SnSe containing 10^17.5 Li atoms/cm³, grown at 400 °C and anion richness 1 (0 = anion-poor, 1 = anion-rich) | VASP (PBEsol) (remark: an upper limit) | log10 of the compensating charge concentration in cm⁻³ 12
WSe2, doped with 10^20.55 cm⁻³ Nb, grown at 1100 °C with anion share 0.85 | Our DFT code (r2SCAN) (remark: an upper limit) | log10 of the compensating charge concentration in cm⁻³ 12